| Compound | Symmetry | Functional | K0 [GPa] |
|---|---|---|---|
| AlInEuGe2 | No. 156 | r²SCAN | 56 |
| Al2Cd | No. 225 | SOGGA | 64 |
| IrScMgSi | No. 216 | PET-OMat-S (machine-learned potential) | 134 |
| ZnRb3F6 | No. 2 | PBEsol | 33 |